| compound | space group | case | theory | remark | result |
|---|---|---|---|---|---|
| VSi2 | P6222 | C40 structure, in shear on (11-21) along [-12-1-3], other stresses relaxed | r²SCAN | - | strain perpendicular to the slip plane at a shear strain of 21% 3.0 %; strain perpendicular to the slip plane at a shear strain of 22.8% 3.5 %; strain perpendicular to the slip plane at a shear strain of 24.5% 4.2 % |
| bond scission in Mo(HBr)(NH)Br* to give Mo(NH)Br* and HBr* on a β-Mo2N(001) slab terminated by Mo and N atoms | - | - | r²SCAN+rVV10//rev-vdW-DF2 | the same calculation in rev-vdW-DF2 missed its lab check; the program warned about an electronic state | activation energy (Ea) relative to the adsorbed reactant state 0.65 eV |
| hydroxylated anatase TiO2(001), with 4.7 terminal OH per nm² | - | Si atom (bonded to 4 F, and to O of the surface) of intact adsorbed SiF4, coverage 0.78 per nm² | PBEsol ΔSCF on r²SCAN+rVV10 geometries | not checked against measurements; the real surface's full reconstruction is left out | Si 2p3/2 core-level shift with respect to Si bound to 4 F atoms in gaseous SiF4 -2.62 eV |
| (-111) face of monoclinic-phase HfO2 hydroxylated to 2.3 terminal and 2.3 bridging OH nm⁻² with 2.3 coadsorbed H2O nm⁻² | - | C atom (in C4H12NSi; bonded to 3 H and C; one of 2 alike) of the adsorbed product of the step O-H* + SiH2(NEt2)2 → O-SiH2(NEt2)* + HNEt2, adsorption density 0.76 nm⁻² | r²SCAN ΔSCF on r²SCAN+rVV10 geometries | its lab check passed, but had no case like this; the product may have lower forms | C 1s binding energy (referenced to the vacuum level of the adsorbate-free surface, calibrated to one measured line) 289.76 eV |
| Br transfer to the surface (Al(CH3)3Br* → Al(CH3)3* + Br*) on the Al-terminated Al3Ta(110) slab with a preadsorbed C layer of 8.6 atoms nm⁻² | - | slab cell with a surface area of 1.4 nm² | RPBE//rev-vdW-DF2 | the layer has a lower arrangement that the search missed; the surface itself rearranges; counts from the reactant's rearranged layer; may include a further rebuilding of the surface; the clean surface's value is doubtful | change in transition-state energy from the clean surface, with both energies relative to the gas -0.16 eV |
| gallium(III) arsenide | - | complex of nitrogen replacing arsenic and the hydrogen interstitial, charge 0, spin 1/2, about C3v symmetry, nucleus: As with 4 Ga at 2.45 to 2.46 Å, 10.3 Å from the atom with the most spin, mean of 3 alike | r²SCAN on HSE06 geometries | the isotropic part lacks core polarization; in a test radical the isotropic part was over 25% off the all-electron value | isotropic part of the ⁷⁵As hyperfine interaction 8.23 MHz; ⁷⁵As anisotropic HFCC (A∥ − A_iso)/2 0.30 MHz |
| gas-phase protolysis Ru(C2H5)Cp(CO)2 + CH3CH2OH → Ru(CH3CH2O)Cp(CO)2 + C2H6 | - | - | PW6B95-D3(BJ)//ωB97X-D3(BJ) | the same calculation in ωB97M-V missed its lab check on activation energies | activation enthalpy at 298 K relative to the separated reactants on the singlet surface 203.4 kJ mol⁻¹ |
| freestanding ZrO2 membrane with (001) faces and 6 cation layers, derived from the monoclinic P21/c polymorph | - | 2 × 1 lateral supercell, no passivation, In_Zr ×2 and V_O ×1 per 54 Å² cell, dopants in the outermost cation plane | r²SCAN on r²SCAN+rVV10 geometries | the same calculation in r2SCAN+rVV10 missed its lab check; the doped film is only metastable with the dopants in the middle | In segregation energy relative to the film centre, negative when favourable -0.782 eV per In |
| zero-bias MIM junction of FE HfO2(111) (Pca2_1) with Ru(0001) on both sides | - | 6 cation planes thick, hcp Ru strained to fit the film, abrupt single-domain model, polarization counted from cubic fluorite, with 1/2 H added for each outermost cation at its top interface, polarized away from the top interface | LDA on r²SCAN+rVV10 geometries | not checked against measurements; includes any change in the interface's reconstruction | hydrogenation energy of the interface relative to the stoichiometric one, referenced to H2 at 0 K, uncorrected -0.50 eV per H added |
| 4H-carborundum | - | complex of vanadium replacing silicon and the fluorine interstitial, 4H polytype, charge -2, spin 1, on the hexagonal site of Si, about Cs symmetry, nucleus: Si with 4 C at 1.84 to 1.89 Å, 3.08 Å from the atom with the most spin, mean of 3 alike | r²SCAN on HSE06 geometries | the isotropic part lacks core polarization | ²⁹Si isotropic hyperfine coupling constant -18.0 MHz; anisotropic part b of the silicon-29 hyperfine interaction (where A∥ = a + 2b) -0.82 MHz |
| wurtzite ZnO with scandium substituted on 12.5% of cation sites and a compensating cation-vacancy concentration of 6.25% of cation sites | - | fully relaxed, single Zn39Sc6O48 SQS, single domain | DFT-LDA | not checked against measurements | stiffness coefficient C11 181 GPa; stiffness coefficient C12 115 GPa; stiffness coefficient C13 97 GPa; stiffness coefficient C33 157 GPa; stiffness coefficient C44 34 GPa |
| zinc(II) selenide | - | complex of aluminum replacing zinc and the hydrogen interstitial, charge 0, C3v symmetry, local vibrational mode: the highest of 3, mainly a stretch of Al-H | r²SCAN | the neighbours' giving way would lower it by roughly 2% | 1D anharmonic fundamental frequency along this mode 1660 cm-1; anharmonic v = 0 → 2 transition wavenumber 3269 cm-1; anharmonic fundamental frequency with H replaced by D 1201 cm-1; frequency ratio r = ω_H/ωD including anharmonicity 1.382; percentage change in wavenumber from harmonic to anharmonic -3.1 % |
| amorphous indium zinc oxide with an atomic In:Zn ratio of 2:1 | - | O atom (bonded to 2 In and 2 Zn at 2.06 to 2.16 Å), sample 5, generated by quenching, no defect introduced | HSE06 on r²SCAN geometries | such values missed their lab check; a learned potential made the glass | oxygen-17 quadrupolar coupling C_Q -2.01 MHz |
| gas-phase DEA channel TaF5(NH3) + e⁻ → TaF4(NH3)⁻ (as loosely bound fragments) + F | - | - | CCSD(T)//ωB97X-D3(BJ) | not checked against measurements | thermodynamic threshold energy at 0 K 5.07 eV |
| low-density non-crystalline InGaZnO4 (mass density 5.53 g/cm³) | - | O atom (bonded to 2 In and 1 Ga; 3.61 Å from the defect) at interstitial H (charge +1; as a hydroxyl; nearest metals In at 2.5 Å, In at 2.6 Å, Ga at 2.9 Å, In at 3.2 Å and In at 3.5 Å) | HSE06 on r²SCAN geometries | such values missed their lab check; a learned potential made the glass | oxygen-17 quadrupolar coupling C_Q 4.87 MHz |
| gaseous AsMe2(NEt2) | - | name: (diethylamino)dimethylarsine | B2GP-PLYP-D3(BJ)//ωB97X-D3(BJ) | not checked against measurements | ionization energy without geometry relaxation 7.83 eV; adiabatic ionisation potential (AIP) 7.10 eV |